First-principles data

| Compound | Symmetry | System | Functional | Remark | Result |
|---|---|---|---|---|---|
| Hf4TiN4 | I4/m | - | PET-MAD-S 1.6 (machine-learned potential) | - | volume 12.4 Å³ per atom |
| MoNi2Zn | P4/mmm | (110) surface, 9.3 Å film | r2SCAN+rVV10 | - | work function Φ 4.62 eV |
| Zr2Ni2GaSb | I-42d | - | PBEsol | doubtful | hole eff. mass (directional harmonic avg.) 0.730 mₑ |
| Ag3ClF5K | Pm, No. 6 | - | r²SCAN | - | calculated E_gap 0.00 eV |
| Pd12AuBi3 | P4/mmm | Zn substituting for Pd (site 2 of 5), 1 in 24 | r²SCAN | - | DOS near E_F (about ±0.4 eV) 0.507 states/eV per atom |
| Al2MgPt9 | P4/mmm, No. 123 | - | PBEsol | - | DOS near E_F (about ±0.4 eV) 0.635 states/eV per atom |
| Zn3In2Ge3N8 | Cmm2 | neutral In vacancy (site 2 of 2), 32-atom cell, from the pure elements | PBEsol | - | E_f 3.74 eV |
| CScSeY(11-20) slab | P63mc, No. 186 | d_slab = 9.0 Å | r²SCAN | - | calculated E_g^dir 0.657 eV |
| Ag2SrTe2(11-20) slab | P-3m1, No. 164 | d_slab = 9.3 Å | r2SCAN+rVV10 | - | IP 4.61 eV |
| Au2Cu3InSn6(11-20) slab | R-3, No. 148 | d_slab = 7.5 Å | HSE12s | - | calculated E_gap 0.00 eV |
| Ag2Au3CuZn8 | Pm, No. 6 | - | PBEsol | doubtful: the cells may differ in a second way, such as a distortion that only some of them made, so their differences needn't come from the stated change | mixing energy relative to Au2AgZn4 and Cu2AgZn4 in the R-3m structure 8.599 meV atom⁻¹ |
| Cu2STe | I-42d | - | PBEsol | - | heat of formation -0.11 eV per atom |
| Al2C2La | P-3m1, No. 164 | - | r²SCAN | - | a 3.497 Å; unit cell dimension c 6.598 Å; density 5.153 g cm⁻³; mean nearest-neighbour (NN) spacing 2.223 Å; smallest interatomic separation 2.067 Å |
| Ba3LaO4(010) slab | C2/m, No. 12 | d_slab = 5.7 Å | SevenNet-0 (machine-learned potential) | - | surface energy γ 0.51 J/m² |
| Au2BaLaZn2 | P-3m1, No. 164 | Zn-site In (In_{Zn}), substitution level 1/8 | vdW-DF-cx | - | DOS near E_F (about ±0.4 eV) 0.748 states/eV per atom |
| BrI3Ta | C2/m, No. 12 | - | rVV10 | - | calculated E_gap 0.36 eV |
| Zr3GeN | Cmcm | Hf substituting for Zr (14-fold site), 1 in 18 | mBEEF | - | DOS near E_F (about ±0.4 eV) 0.443 states/eV per atom |
| AlGaSb2 | C222, No. 21 | - | r²SCAN | - | a 6.152 Å; lattice parameter b 18.48 Å; unit cell dimension c 6.157 Å |
| KICl2 | C2/c | - | PBEsol | - | heat of formation -1.20 eV per atom |
| Mn5FeGe3 | P63/mcm | neutral Ge vacancy, 36-atom cell | LDA | - | DOS near E_F (about ±0.4 eV) 0.880 states/eV per atom; spin polarization ratio near the Fermi energy -23.45 %; total spin moment per cell 68.83 μB; maximum local spin moment 3.413 μB |
| CuPd5Sn2 | Pbam, No. 55 | neutral N at an interstitial site (N_{i}), 32-atom simulation cell | HSE06 | - | DOS near E_F (about ±0.4 eV) 0.279 states/eV per atom |
| Sc6RuCo | I4/mmm | (100) surface, 11.1 Å film | AM05 | doubtful | work function Φ 2.76 eV |
| AuGa3Sc4 | Pmm2, No. 25 | - | N12 | - | DOS near E_F (about ±0.4 eV) 0.881 states/eV per atom |
| Ba2MoO6W | Fm-3m, No. 225 | - | HSE06 | - | magnetic moment 0.20 Bohr magnetons per atom |